Compound & Symmetry & Case & Functional & Remark & Result & experimental value \\
\hline
FeNiPd & Imm2, #44 & - & PBEsol & - & calculated VBM–CBM gap 0.00 eV & - \\
SiVZr (100) surface & P4/nmm, #129 & d$_{slab}$ = 11.1 Å & PBEsol & - & work function Φ 4.04 eV & - \\
LuYZn$_{17}$ & R3m, #160 & - & LDA & doubtful: it includes the strain energy of another functional's geometry & ΔE$_{f}$ -0.23 eV atom⁻¹ & - \\
Cd$_{9}$Se$_{8}$Te & Cm, #8 & pair in the middle configuration & PBEsol & - & calculated widest band gap in the vicinity of the Fermi level 0.453 eV; calculated HOMO-LUMO energy gap ΔE$_{HL}$ 0.453 eV & - \\
MgMnMo$_{2}$N$_{4}$ & P$\bar{3}$m1, #164 & - & SevenNet-0 (machine-learned potential) & - & ΔE$_{f}$ -0.60 eV atom⁻¹ & - \\
ordered Hf$_{0.75}$Zr$_{0.25}$O$_{2}$ & P2$_{1}$, #4 & - & SevenNet-l3i5 (machine-learned potential) & - & polycrystalline transverse sound velocity 3.271 km s⁻¹; θ$_{D}$^el 477.8 K & - \\
SbVC2 & R3m & sheet, 1 layer & PBE+D3(BJ) & - & cleavage energy 0.44 J/m^2 & - \\
C$_{2}$TaV & R$\bar{3}$m, #166 & - & r2SCAN & - & D(E) averaged from about 0.2 eV below to about 0.2 eV above E$_{F}$ 0.396 states/eV per atom; Fermi-surface average of v$_{F}$ 5.031 10⁵ m/s & - \\
TiO2 & - & (001) film, about 9 Å thick & LDA & - & electron affinity (EA) 4.18 eV & - \\
CN$_{2}$NbTi$_{2}$ (001) surface & Immm, #71 & d$_{slab}$ = 4.6 Å & PBEsol & - & average nearest-neighbor distance ⟨d$_{NN}$⟩ 2.086 Å; slab thickness between the outermost nuclei 3.009 Å; shortest nearest-neighbor distance 2.038 Å & - \\
α-cristobalite germanium dioxide (100) surface & P4$_{1}$2$_{1}$2, #92 & d$_{slab}$ = 5.0 Å & PBEsol & - & electron affinity (EA) 4.85 eV & - \\
HfS$_{10}$Sn$_{4}$ & C2/m, #12 & nanosheet, 1L & r²SCAN+rVV10 & doubtful: the k-mesh, or the interpolation on it, may be too coarse & effective mass of electrons 0.75 mₑ & - \\
Pb2AlNbO6 & P4/mmm & F substituting for O (next to 2 Al), 16.7% F & HSE06 & doubtful: the moment doesn't fit the electron count, so bands are partly filled on this k-mesh & calculated widest band gap in the vicinity of the Fermi level 2.323 eV; calculated HOMO-LUMO energy gap ΔE$_{HL}$ 0.000 eV; cell spin magnetic moment 0.749 Bohr magnetons; largest on-site spin moment 0.614 Bohr magnetons & - \\
Sc2Nb2AuAg & Cm & (010) surface, 6.1 Å film & PBE & - & average nearest-neighbor distance ⟨d$_{NN}$⟩ 2.741 Å; slab thickness between the outermost nuclei 4.626 Å; shortest nearest-neighbor distance 2.455 Å & - \\
ordered ZnS$_{0.6}$Se$_{0.4}$ & R3m, #160 & - & HSE06 & - & calculated smallest valence-to-conduction band gap at the same k-point 2.870 eV & - \\
silver copper sulfide (100) surface & Cmcm, #63 & d$_{slab}$ = 7.8 Å & PBEsol & - & IP 5.54 eV & - \\
Cu$_{2}$Pt (001) surface & I4/mmm, #139 & d$_{slab}$ = 9.8 Å & PBEsol & - & calculated VBM–CBM gap 0.00 eV & - \\
GeBi2Te4 & R3m & sheet, 1 layer & r²SCAN+rVV10 & - & calculated VBM–CBM gap 0.64 eV & bulk GeBi2Te4 (R-3m): band gap 0.18 eV \\
ditantalum silicide & Fm$\bar{3}$m, #225 & neutral missing tantalum atom, supercell of 24 atoms, under silicon-rich conditions & PET-OMAD-S (machine-learned potential) & - & defect formation enthalpy ΔH$_{f}$ 1.46 eV & - \\
LaAu3 & P63/mmc & - & PBEsol & - & lattice constant a 6.504 Å; lattice parameter c 4.716 Å; crystal density 14.03 g/cc; average nearest-neighbor distance ⟨d$_{NN}$⟩ 2.961 Å; shortest nearest-neighbor distance 2.905 Å & - \\
hexagonal zinc telluride & P6$_{3}$mc, #186 & - & PBE & - & ΔE$_{f}$ -0.46 eV atom⁻¹ & ZnTe (F-43m): formation enthalpy -28.1 kcal/mol, or -0.609 eV/atom (298 K) \\
CCrN$_{2}$Nb$_{2}$ (010) surface & Imm2, #44 & d$_{slab}$ = 8.6 Å & r2SCAN & - & D(E) averaged from about 0.2 eV below to about 0.2 eV above E$_{F}$ 0.377 states/eV per atom; spin polarization ratio near the Fermi energy 27.14 %; largest on-site spin moment 3.303 Bohr magnetons & - \\
Cu$_{2}$O$_{3}$Zn & Pmmn, #59 & - & PBE & - & crystal density 6.175 g/cc; average nearest-neighbor distance ⟨d$_{NN}$⟩ 1.958 Å; lattice constant a 3.958 Å; b-axis length 9.648 Å; lattice parameter c 3.387 Å; avg. distance from Zn to its 6 NNs 2.217 Å & - \\
Cs2Pb2Br3Cl3 & Fmmm & - & PBEsol & - & ΔE$_{f}$ -1.48 eV atom⁻¹ & - \\